Simulation summary

We ran PBEsol+D3(BJ) on Al2 Br2 I4 Sn1 in P1, triclinic and found that its theoretical Eg is 2.2 eV.
When an ultrathin sheet of Mo4 S5 Se2 Te1 in Pm, monoclinic (number of layers: 2) is calculated with HISS, the theoretical Eg is 1.6 eV.
When 3R-WS2 in R3m is calculated with HSEsol, the theoretical Eg is 1.5 eV. When it is measured, the optical gap is 2.07 eV (3R).
When Al3 Cu1 Ir2 Ru2(11-20) in R-3m, rhombohedral (film thickness 4.2 Å) is calculated with HSE06 hybrid DFT, the theoretical Eg is 0.0 eV.
When Ba1 O1(10-10) in P6_3/mmc, hexagonal (film thickness 3.9 Å) is calculated with HSEsol, the theoretical Eg is 2.9 eV. As measured, bulk Ba1 O1 (Fm-3m) has a band gap of 4.2 eV (single crystal).
When Mg4Rh8Al3Si in Pm-3m is calculated with r2SCAN meta-GGA, the theoretical Eg is 0.0 eV.
When Hg2 S4 Si1 in I-42m, tetragonal is calculated with HSEsol, the theoretical Eg is 2.0 eV.
When Au1 In1 Pd3(100) in Cmcm, orthorhombic (film thickness 6.9 Å) is calculated with HSE06 hybrid DFT, the theoretical Eg is 0.0 eV.
We ran HSE06 hybrid DFT on N5 Zr4(001) in C2/m, monoclinic (film thickness 13.6 Å) and found that its theoretical Eg is 0.0 eV.
We ran HSE06 hybrid DFT on Ba2 Ir1 Zn6 in P-3m1, trigonal and found that its theoretical Eg is 0.0 eV.
We ran r2SCAN meta-GGA on Ba1 Ga2 Te4 in Cccm, orthorhombic and found that its theoretical Eg is 0.9 eV.
We ran HSE06 hybrid DFT on Ga1 Hf4 Si1 in I422, tetragonal and found that its theoretical Eg is 0.0 eV.
When Ca1 Sr5 Zn4(110) in P4/mmm, tetragonal (film thickness 5.4 Å) is calculated with HSE06 hybrid DFT, the theoretical Eg is 0.0 eV.
We ran r2SCAN meta-GGA on Ag2 Al6 Ga1(100) in C2/m, monoclinic (film thickness 12.7 Å) and found that its theoretical Eg is 0.0 eV.
We ran HSE06 hybrid DFT on the (110) surface of Y2CoAg in P4/mmm (4.7 Å film) and found that its theoretical Eg is 0.0 eV.
We ran HSE06 hybrid DFT on Ge2 Mo1 Si4 Ti2(001) in C222, orthorhombic (film thickness 6.5 Å) and found that its theoretical Eg is 0.0 eV.
When C1 Ge1 Si5 Sn1 in I-4, tetragonal is calculated with HSE06 hybrid DFT, the theoretical Eg is 1.1 eV.
We ran r2SCAN meta-GGA on Fe1 K1 Mo2 O8(10-10) in P-3m1, trigonal (film thickness 9.8 Å) (remark: doubtful: two programs disagree under PBEsol) and found that its theoretical Eg is 1.1 eV.
We ran r2SCAN+rVV10 on the (11-20) surface of MgTi3O6 in R-3 (10.3 Å film) and found that its theoretical Eg is 0.3 eV.
We ran DFT (PBEsol) on Hf1 O8 Ti2 Zr1 in P422, tetragonal and found that its theoretical Eg is 3.0 eV.
We ran HSE06 hybrid DFT on a thin (001)-oriented layer of Au3 La3 Y2 (~11 Å thick, indexed on the ordered crystal's axes) and found that its theoretical Eg is 0.0 eV.
We ran SG4 on Co2 Mn3 in C2/m, monoclinic and found that its theoretical Eg is 0.0 eV.
When the (11-20) surface of FeCo5Pd2 in P3m1 (6.4 Å film) is calculated with HSE12, the theoretical Eg is 0.0 eV.
We ran HSE06 hybrid DFT on C2 Ga2 Ta1 Ti3(11-20) in P3m1, trigonal (film thickness 7.6 Å) and found that its theoretical Eg is 0.0 eV.